1. rhombohedral Y2PtTe in R-3m, (11-20) facet, 10.2 Å film: DFT-r2SCAN work function 3.39 eV
2. hexagonal Sr2NiCuP2 in P-6m2, (11-20) facet, 5.9 Å film: DFT-PBEsol work function 3.34 eV
3. triclinic AuCuSn3 in P-1, (110) facet, 7.6 Å film: MVS work function 4.26 eV
4. tetragonal Zr2Si in I4/mmm, (100) facet, 9.7 Å film: rVV10 work function 3.85 eV
5. hexagonal NbMoSi in P-62m, (10-10) facet, 6.0 Å film: TASK work function 3.95 eV
6. tetragonal BaAu3Si in I4mm, (100) facet, 4.7 Å film: TM work function 3.35 eV
7. RuIr2Si2 in P-3m1, (11-20) surface, 11.9 Å film: r2SCAN+SOC work function 4.93 eV
8. WReS3Se in Cm, sheet, 3 layers: HSE06+D3(BJ) (remark: doubtful) work function 4.08 eV